Calculated properties

[PET-OMat-S (machine-learned potential)] γ-nickel orthosilicate, uniaxial strain ε = -0.5% along [111]: E(ε) − E(0) = 0.202 meV atom⁻¹, uniaxial stress σ (positive in tension) = -1.345 GPa
[SevenNet-l3i5 (machine-learned potential)] BaSr2AlO4F (I4/mcm), -1.6% isotropic strain within the (110) plane: E(ε) − E(0) = 4.622 meV atom⁻¹, direction-averaged in-plane stress σip (positive for tension) = -3.099 GPa
[GFN1-xTB (tight binding)] ZrSe3 (P21/m), +1.5% shear strain between [010] and [100] (remark: doubtful: it relaxed to a cell whose proportions differ from the given one's by over 8%): E(ε) − E(0) = 0.414 meV atom⁻¹, shearing stress = 0.374 GPa
[MACE-MPA-0 (machine-learned potential)] Ge5Si8C (R3m), -2% biaxial strain in the (0001) plane: E(ε) − E(0) = 9.066 meV atom⁻¹, direction-averaged in-plane stress σip (positive for tension) = -3.685 GPa
[SevenNet-l3i5 (machine-learned potential)] Cd2Pb3Sn3S8 (Pmm2), uniaxial strain ∥ [100]: +1.5%, transverse dimensions constant: E(ε) − E(0) = 1.245 meV atom⁻¹, uniaxial stress σ (positive in tension) = 1.061 GPa
[GFN1-xTB (tight binding)] Ge7Si (P-4m2), -0.8% biaxial strain in the (001) plane: E(ε) − E(0) = 1.024 meV atom⁻¹, direction-averaged in-plane stress σip (positive for tension) = -0.874 GPa
[WC] Li4NCl (R-3m), +1.5% biaxial strain in the (10-10) plane: E(ε) − E(0) = 1.397 meV atom⁻¹, direction-averaged in-plane stress σip (positive for tension) = 1.307 GPa
[EAM (force field)] Co4PtNi4 (I4/mmm), uniaxial strain ε = -2.4% along [100]: E(ε) − E(0) = 4.285 meV atom⁻¹, uniaxial stress σ (positive in tension) = -5.344 GPa
[PET-OMat-S (machine-learned potential)] V2Cr2Al5 (Immm), (001) plane strained biaxially by +2%, remaining dimensions unchanged: E(ε) − E(0) = 8.142 meV atom⁻¹, direction-averaged in-plane stress σip (positive for tension) = 4.014 GPa
[MACE-MPA-0 (machine-learned potential)] UV2 (Fd-3m), +4.5% uniaxial strain along [001], other dimensions held: E(ε) − E(0) = 17.34 meV atom⁻¹, uniaxial stress σ (positive in tension) = 7.146 GPa
[SCAN+rVV10] Hf4TeSe3 (C2), +0.8% biaxial strain in the (010) plane: E(ε) − E(0) = 1.895 meV atom⁻¹, direction-averaged in-plane stress σip (positive for tension) = 1.866 GPa
[PET-MAD-S 1.6 (machine-learned potential)] Mg2In4AlZnSn4 (I222), -1.5% biaxial strain in the (010) plane: E(ε) − E(0) = 1.655 meV atom⁻¹, direction-averaged in-plane stress σip (positive for tension) = -0.724 GPa
[PBEsol] SrMg2Hg6 (Immm), +2.4% isotropic strain within the (001) plane (remark: doubtful): E(ε) − E(0) = 3.840 meV atom⁻¹
[CHGNet 0.3.0 (machine-learned potential)] A15 V3Au, uniaxial strain ε = +1% along [110]: E(ε) − E(0) = 0.179 meV atom⁻¹, uniaxial stress σ (positive in tension) = 0.467 GPa
[r2SCAN] calcium squarate (I41/amd), uniaxial strain ∥ [100]: +1.6%, transverse dimensions constant: E(ε) − E(0) = 0.991 meV atom⁻¹, uniaxial stress σ (positive in tension) = 1.781 GPa
[SevenNet-l3i5 (machine-learned potential)] MnCo7 (Fm-3m), -1% isotropic strain within the (001) plane: E(ε) − E(0) = 1.163 meV atom⁻¹, direction-averaged in-plane stress σip (positive for tension) = -1.878 GPa
[PET-OMAD-S+D3(BJ) (machine-learned potential)] Tl4SnSe8 (R3m), uniaxial strain ε = -2.25% along [0001]: E(ε) − E(0) = 2.101 meV atom⁻¹, uniaxial stress σ (positive in tension) = -1.075 GPa
[PET-MAD-S 1.6+D3(BJ) (machine-learned potential)] ordered In0.75Ga0.25Se (R3m), +2% isotropic strain within the (0001) plane: E(ε) − E(0) = 5.841 meV atom⁻¹, direction-averaged in-plane stress σip (positive for tension) = 1.641 GPa
[PET-OMat-S (machine-learned potential)] yttrium sesquicarbide (I-43d), uniaxial strain ε = +1.6% along [001]: E(ε) − E(0) = 2.264 meV atom⁻¹, uniaxial stress σ (positive in tension) = 3.164 GPa
[SevenNet-l3i5 (machine-learned potential)] Sc8Pt4Cu2ZnCd (P2/m), -2.4% biaxial strain in the (001) plane: E(ε) − E(0) = 10.92 meV atom⁻¹, direction-averaged in-plane stress σip (positive for tension) = -4.076 GPa
[MACE-MPA-0 (machine-learned potential)] WRuCu (I4mm), +2% biaxial strain in the (110) plane: E(ε) − E(0) = 15.84 meV atom⁻¹, direction-averaged in-plane stress σip (positive for tension) = 8.708 GPa
[MACE-MPA-0 (machine-learned potential)] TaV2Ge2 (P4/mbm), uniaxial strain ∥ [100]: +2%, transverse dimensions constant: E(ε) − E(0) = 5.538 meV atom⁻¹, uniaxial stress σ (positive in tension) = 5.777 GPa
[PET-OMAD-S+D3(BJ) (machine-learned potential)] 3R-molybdenum disulfide (R3m), +3% shear, axes [1-100] and [0001]: E(ε) − E(0) = 1.457 meV atom⁻¹, shearing stress = 1.018 GPa
[SevenNet-0 (machine-learned potential)] UCu2P2O10 (C2/m), +2% isotropic strain within the (010) plane: E(ε) − E(0) = 3.459 meV atom⁻¹, direction-averaged in-plane stress σip (positive for tension) = 2.000 GPa